According to DFT-r2SCAN, tetragonal CaRh2GaSn (No. 129) has a per-atom electron population of the occupied Rh(4d) states of 8.6, a normalized first moment of the occupied Rh 4d projected density of states about EF of -2.55 eV, a per-atom electron population of the occupied Ga(4s) states of 1.2, a normalized first moment of the occupied Ga 4s projected density of states about EF of -6.86 eV, a per-atom electron population of the occupied Ga(4p) states of 2.1 and a normalized first moment of the occupied Ga 4p projected density of states about EF of -3.36 eV.